Calculated properties

## O3 Ti1 (space group P63/mmc)
PBEsol+SOC results
density of states within about 0.2 eV of the Fermi energy: 0.285 states/eV per atom